Computed values

rock-salt TaC, r2SCAN structure | HSE06 | ⟨vF⟩ 11.6 ×10⁵ m/s